Calculations on an interstitial O2 molecule in a-InGaZnO of composition In:Ga:Zn = 5:1:6 (charge -2, as a peroxide ion, with O bonded to Zn at 2.10 Å, Zn at 2.10 Å, In at 2.20 Å, and O bonded to Zn at 2.09 Å, In at 2.31 Å) with r²SCAN (remark: a learned potential made the glass) yield an O–O bond length of 1.479 Å, a highest harmonic vibrational frequency of the defect atoms (host fixed) of 865 cm-1 and an average net Bader charge on that O of -0.72 e. With r²SCAN, we obtain for oxygen interstitial in a-In2O3 (charge 0, as a peroxide ion, with O bonded to In at 2.24 Å, In at 2.37 Å, In at 2.47 Å, and O bonded to In at 2.28 Å, In at 2.29 Å, In at 2.31 Å) (remark: a learned potential made the glass) an O–O bond length of 1.516 Å, a highest harmonic vibrational frequency of the defect atoms (host fixed) of 848 cm-1 and an average net Bader charge on that O of -0.73 e. Calculations on the molecular O2 interstitial defect in amorphous GaZnO (Ga/Zn = 1/5) (charge -1, as a superoxide ion, with O bonded to Zn at 1.99 Å, and O bonded to Zn at 2.12 Å) with r²SCAN (remark: a learned potential made the glass) yield an O–O bond length of 1.328 Å, a highest harmonic vibrational frequency of the defect atoms (host fixed) of 1171 cm-1 and an average net Bader charge on that O of -0.42 e. Calculations on an interstitial O2 molecule in amorphous In-Ga-Zn oxide (In:Ga:Zn = 1:3:2) (charge 0, as a triplet O2 molecule, with O bonded to In at 2.39 Å, and O bonded to Zn at 2.41 Å) with r²SCAN (remark: a learned potential made the glass) yield an O–O bond length of 1.217 Å, a highest harmonic vibrational frequency of the defect atoms (host fixed) of 1445 cm-1 and an average net Bader charge on that O of -0.11 e. Calculations on a hole-induced peroxide defect (self-trapped holes, net charge +2) in amorphous In-Ga-Zn oxide of atomic ratio In:Ga:Zn = 2:1:1 (charge +2, as a peroxide ion, with O bonded to Zn at 2.10 Å, In at 2.12 Å, In at 2.54 Å, and O bonded to Zn at 2.19 Å, In at 2.19 Å) with r²SCAN (remark: a learned potential made the glass) yield an O–O bond length of 1.479 Å, a highest harmonic vibrational frequency of the defect atoms (host fixed) of 872 cm-1 and an average net Bader charge on that O of -0.70 e. Calculations on an interstitial O2 molecule in a-InGaZnO of composition In:Ga:Zn = 1:1:4 (charge -2, as a peroxide ion, with O bonded to Zn at 2.06 Å, In at 2.21 Å, Zn at 2.29 Å, and O bonded to Zn at 1.96 Å) with r²SCAN (remark: a learned potential made the glass; in a larger cell the conduction band may take its electrons) yield an O–O bond length of 1.493 Å, a highest harmonic vibrational frequency of the defect atoms (host fixed) of 834 cm-1 and an average net Bader charge on that O of -0.71 e. Calculations on the molecular O2 interstitial defect in amorphous InZnO (In/Zn = 2/1) (charge -1, as a superoxide ion, with O bonded to Zn at 2.33 Å, and O bonded to Zn at 2.00 Å, In at 2.27 Å) with r²SCAN (remark: a learned potential made the glass) yield an O–O bond length of 1.331 Å, a highest harmonic vibrational frequency of the defect atoms (host fixed) of 1146 cm-1 and an average net Bader charge on that O of -0.41 e. With r²SCAN, we obtain for O_i in a-In-Zn-O (In:Zn = 1:3) (charge 0, as a peroxide ion, with O bonded to Zn at 1.95 Å, In at 2.21 Å, and O bonded to Zn at 1.95 Å, Zn at 2.06 Å) (remark: a learned potential made the glass) an O–O bond length of 1.485 Å, a highest harmonic vibrational frequency of the defect atoms (host fixed) of 870 cm-1 and an average net Bader charge on that O of -0.71 e. Calculations on the molecular O2 interstitial defect in amorphous GaZnO (Ga/Zn = 1/1) (charge -1, as a superoxide ion, with O bonded to Ga at 2.14 Å, and O bonded to Ga at 2.14 Å) with r²SCAN (remark: a learned potential made the glass) yield an O–O bond length of 1.322 Å, a highest harmonic vibrational frequency of the defect atoms (host fixed) of 1184 cm-1 and an average net Bader charge on that O of -0.42 e. Calculations on the molecular O2 interstitial defect in amorphous InZnO (In/Zn = 1/1) (charge -1, as a superoxide ion, with O bonded to In at 2.42 Å, and O bonded to In at 2.25 Å, Zn at 2.41 Å) with r²SCAN (remark: a learned potential made the glass) yield an O–O bond length of 1.330 Å, a highest harmonic vibrational frequency of the defect atoms (host fixed) of 1131 cm-1 and an average net Bader charge on that O of -0.42 e. Calculations on an interstitial O2 molecule in a-InGaZnO of composition In:Ga:Zn = 1:3:6 (charge 0, as a triplet O2 molecule, with O bonded to Zn at 2.43 Å, and O bonded to no metal) with r²SCAN (remark: a learned potential made the glass) yield an O–O bond length of 1.216 Å, a highest harmonic vibrational frequency of the defect atoms (host fixed) of 1479 cm-1 and an average net Bader charge on that O of -0.08 e. Calculations on an interstitial O2 molecule in a-InGaZnO of composition In:Ga:Zn = 2:3:1 (charge -2, as a peroxide ion, with O bonded to Ga at 1.97 Å, In at 2.20 Å, and O bonded to Ga at 1.97 Å, Ga at 2.10 Å, In at 2.51 Å) with r²SCAN (remark: a learned potential made the glass) yield an O–O bond length of 1.472 Å, a highest harmonic vibrational frequency of the defect atoms (host fixed) of 879 cm-1 and an average net Bader charge on that O of -0.73 e. Calculations on an interstitial O2 molecule in a-InGaZnO of composition In:Ga:Zn = 3:2:1 (charge -2, as a peroxide ion, with O bonded to Zn at 2.18 Å, In at 2.25 Å, In at 2.28 Å, and O bonded to Ga at 1.97 Å, Ga at 2.31 Å) with r²SCAN (remark: a learned potential made the glass) yield an O–O bond length of 1.471 Å, a highest harmonic vibrational frequency of the defect atoms (host fixed) of 896 cm-1 and an average net Bader charge on that O of -0.72 e. With r²SCAN, we obtain for an interstitial O2 molecule in a-InGaZnO of composition In:Ga:Zn = 2:1:3 (charge 0, as a triplet O2 molecule, with O bonded to Zn at 2.15 Å, and O bonded to no metal) (remark: a learned potential made the glass) an O–O bond length of 1.221 Å, a highest harmonic vibrational frequency of the defect atoms (host fixed) of 1466 cm-1 and an average net Bader charge on that O of -0.10 e. Calculations on oxygen interstitial in a-InGaZnO4 (charge 0, as a peroxide ion, with O bonded to In at 2.16 Å, In at 2.40 Å, and O bonded to Ga at 1.86 Å, In at 2.24 Å) with r²SCAN (remark: a learned potential made the glass; the holes would rather be in the valence band) yield an O–O bond length of 1.485 Å, a highest harmonic vibrational frequency of the defect atoms (host fixed) of 874 cm-1 and an average net Bader charge on that O of -0.69 e. Calculations on self-trapped holes (a peroxide at charge +2) in amorphous Ga2O3 (charge +2, as a peroxide ion, with O bonded to Ga at 1.94 Å, and O bonded to Ga at 1.93 Å, Ga at 1.93 Å) with r²SCAN (remark: a learned potential made the glass) yield an O–O bond length of 1.492 Å, a highest harmonic vibrational frequency of the defect atoms (host fixed) of 872 cm-1 and an average net Bader charge on that O of -0.71 e. Calculations on an interstitial O2 molecule in a-InGaZnO of composition In:Ga:Zn = 1:2:1 (in charge state 0, as molecular O2 with triplet spin and no metal–oxygen bonds) with r²SCAN (remark: a learned potential made the glass) yield an O–O bond length of 1.206 Å, a highest harmonic vibrational frequency of the defect atoms (host fixed) of 1580 cm-1 and an average net Bader charge on that O of -0.03 e. With r²SCAN, we obtain for oxygen interstitial (O_i) in a-In-Ga-Zn-O with In:Ga:Zn = 1:4:1 (charge 0, as a peroxide ion, with O bonded to Ga at 2.03 Å, Ga at 2.10 Å, and O bonded to Zn at 2.03 Å, In at 2.17 Å, In at 2.25 Å) (remark: a learned potential made the glass) an O–O bond length of 1.466 Å, a highest harmonic vibrational frequency of the defect atoms (host fixed) of 928 cm-1 and an average net Bader charge on that O of -0.72 e. With r²SCAN, we obtain for O_i in a-In-Ga-O (In:Ga = 1:2) (charge 0, as a peroxide ion, with O bonded to Ga at 1.95 Å, In at 2.20 Å, and O bonded to Ga at 2.02 Å, In at 2.17 Å) (remark: a learned potential made the glass) an O–O bond length of 1.478 Å, a highest harmonic vibrational frequency of the defect atoms (host fixed) of 885 cm-1 and an average net Bader charge on that O of -0.70 e. With r²SCAN, we obtain for an interstitial O2 molecule in a-InGaZnO of composition In:Ga:Zn = 4:2:3 (in charge state 0, as molecular O2 with triplet spin and no metal–oxygen bonds) (remark: a learned potential made the glass) an O–O bond length of 1.217 Å, a highest harmonic vibrational frequency of the defect atoms (host fixed) of 1509 cm-1 and an average net Bader charge on that O of -0.06 e. Calculations on a hole-induced peroxide defect (self-trapped holes, net charge +2) in amorphous In-Ga-Zn oxide of atomic ratio In:Ga:Zn = 3:1:2 (charge +2, as a peroxide ion, with O bonded to Ga at 1.96 Å, Zn at 2.11 Å, and O bonded to Zn at 1.89 Å, Zn at 2.03 Å) with r²SCAN (remark: a learned potential made the glass; the holes would rather be in the valence band) yield an O–O bond length of 1.501 Å, a highest harmonic vibrational frequency of the defect atoms (host fixed) of 831 cm-1 and an average net Bader charge on that O of -0.71 e. Calculations on oxygen interstitial (O_i) in a-In-Ga-Zn-O with In:Ga:Zn = 5:1:3 (charge 0, as a peroxide ion, with O bonded to Zn at 2.02 Å, Zn at 2.03 Å, In at 2.40 Å, and O bonded to In at 2.13 Å, In at 2.14 Å) with r²SCAN (remark: a learned potential made the glass) yield an O–O bond length of 1.498 Å, a highest harmonic vibrational frequency of the defect atoms (host fixed) of 873 cm-1 and an average net Bader charge on that O of -0.72 e. Calculations on an interstitial O2 molecule in amorphous In-Ga-Zn oxide (In:Ga:Zn = 1:1:2) (charge -1, as a superoxide ion, with O bonded to Zn at 2.16 Å, and O bonded to Ga at 2.13 Å) with r²SCAN (remark: a learned potential made the glass) yield an O–O bond length of 1.320 Å, a highest harmonic vibrational frequency of the defect atoms (host fixed) of 1195 cm-1 and an average net Bader charge on that O of -0.40 e. Calculations on an interstitial O2 molecule in amorphous In-Ga oxide (In:Ga = 2:1) (charge 0, as a triplet O2 molecule, with O bonded to In at 2.62 Å, and O bonded to no metal) with r²SCAN (remark: a learned potential made the glass) yield an O–O bond length of 1.215 Å, a highest harmonic vibrational frequency of the defect atoms (host fixed) of 1486 cm-1 and an average net Bader charge on that O of -0.07 e.